compound & symmetry & system & method & remark & result & experimental value \\
\hline
In$_{2}$GaAlO$_{6}$ & R3, no. 146 & uniaxially strained by -1.2% along [1$\bar{1}$00] & PBE & doubtful & reciprocal of the direction-averaged inverse hole effective mass 1.658 m_0 & - \\
K3NaCr2O8 & P-3m1 & +1% biaxial strain in the (10-10) plane & PBEsol & doubtful & reciprocal of the direction-averaged inverse hole effective mass 4.458 m_0 & - \\
ZrO2 & P42/nmc & - & PBE & doubtful & reciprocal of the direction-averaged inverse hole effective mass 1.510 m_0 & - \\
Li2HfWO6 & R3 & - & PBE & - & reciprocal of the direction-averaged inverse hole effective mass 2.362 m_0 & - \\
SrSc2TiO6 & R32 & - & PBE+U & doubtful & reciprocal of the direction-averaged inverse hole effective mass 1.638 m_0 & - \\
YGe$_{2}$SbTe$_{5}$ & P3m1, no. 156 & under 2 GPa & GLLB-SC & - & reciprocal of the direction-averaged inverse hole effective mass 0.108 m_0 & - \\
CdI2-type MgI$_{2}$ & P$\bar{3}$m1, no. 164 & ε$_{biax}$ = +2.4% in the (0001) plane & PBE+D3 & doubtful & reciprocal of the direction-averaged inverse hole effective mass 0.658 m_0; energy difference ΔE with respect to the unstrained lattice 7.121 meV/atom; mean in-plane normal stress in the tension-positive convention 1.315 GPa & - \\
ordered In$_{0.5}$Ga$_{0.5}$Se & P$\bar{6}$m2, no. 187 & ε$_{biax}$ = +1.6% in the (0001) plane & PBEsol+D3(BJ) & doubtful: the gap is so narrow that the bands may be inverted & reciprocal of the direction-averaged inverse hole effective mass 0.102 m_0 & - \\
bixbyite Y$_{2}$O$_{3}$ & - & ε$_{biax}$ = -1% in the (001) plane & PBEsol & doubtful & reciprocal of the direction-averaged inverse hole effective mass 4.666 m_0 & - \\
ordered W$_{0.75}$Mo$_{0.25}$Te$_{2}$ & P$\bar{6}$m2, no. 187 & uniaxially strained by +1.2% along [11$\bar{2}$0] & rev-vdW-DF2 & doubtful & reciprocal of the direction-averaged inverse hole effective mass 1.365 m_0 & - \\
SiC & P3m1 & -3% biaxial strain in the (10-10) plane & r²SCAN & - & reciprocal of the direction-averaged inverse hole effective mass 0.542 m_0 & unstrained SiC (phase not stated): hole mass = 1 m_e \\
SrAl$_{2}$ZrO$_{6}$ & R32, no. 155 & - & PBEsol & doubtful & reciprocal of the direction-averaged inverse hole effective mass 1.926 m_0 & - \\
In$_{2}$Ga$_{2}$P$_{3}$As & Pm, no. 6 & - & PBEsol & doubtful: the gap is so narrow that the bands may be inverted & reciprocal of the direction-averaged inverse hole effective mass 0.093 m_0 & - \\
Ag3FBr2 & P-3m1 & - & RPBE & - & reciprocal of the direction-averaged inverse hole effective mass 0.862 m_0; modulus of rigidity (Hill average) 5.55 GPa; VRH Young's modulus 15.75 GPa; elastic constant C$_{11}$ 44.46 GPa; elastic constant C$_{12}$ 32.93 GPa & - \\
SiSb$_{2}$O$_{7}$ & P6$_{3}$/m, no. 176 & - & PBE & doubtful & reciprocal of the direction-averaged inverse hole effective mass 3.530 m_0; Poisson's ratio (Voigt–Reuss–Hill average) 0.336; speed of sound (shear waves, polycrystal) 2.076 km/s; Θ$_{D}$ (elastic) 280.2 K & - \\
Ca$_{6}$GaN$_{5}$ & P6$_{3}$/mcm, no. 193 & at the lattice parameters of Sr$_{6}$GaN$_{5}$ & PBEsol+D3 & - & reciprocal of the direction-averaged inverse hole effective mass 2.420 m_0 & - \\